Simulation summary

NiPt5 (Cmmm, no. 65), (0 1 0) surface plane, terminated by 2 Pt, with NiPt beneath
functional: r²SCAN
work function: 5.6 eV

WCo7 (P-6m2, no. 187), (10-10) surface plane, terminated by 2 Co, with 2 Co and WCo beneath
functional: r²SCAN
work function: 4.6 eV

NiMn2O6 (P-31m, no. 162), (10-11) surface plane, O-terminated, with O and Mn beneath
functional: r²SCAN
work function: 7.0 eV

BaNi9P5 (P6_3/mmc, no. 194), (10-10) surface plane, terminated by half a layer of P, with 2 Ni beneath
functional: r²SCAN
work function: 3.4 eV

Y3GaC (Pm-3m, no. 221), (2 1 0) surface plane, terminated by half a layer of YGa, with Y2C beneath
functional: r²SCAN
work function: 3.0 eV

Nd2AuP2O (C2/m, no. 12), (2 0 -1) surface plane, Nd-terminated, with P beneath
functional: r²SCAN
work function: 4.4 eV

BaPt2Sb2 (C2/m, no. 12), (1 1 0) surface plane, Sb-terminated, with BaPtSb beneath
functional: r²SCAN
work function: 3.8 eV

TiV3O9 (C2/c, no. 15), (0 0 1) surface plane, terminated by 2 O, with V beneath
functional: r²SCAN
work function: 5.5 eV

Ni3Ir2 (R-3m), (01-15) surface, ending in Ni3Ir2 over Ni3Ir2
functional: r²SCAN
work function: 5.2 eV

Ba6ZnAl (I4/mmm, no. 139), (1 0 1) surface plane, Ba-terminated, with Zn beneath
functional: r²SCAN
work function: 2.4 eV

W3CoB3 (Cmcm, no. 63), (0 0 1) surface plane, Co-terminated, with WB beneath
functional: r²SCAN
work function: 4.6 eV

V5Ge (Cmmm), (001) surface, ending in V2Ge over 3 V
functional: r²SCAN
work function: 3.8 eV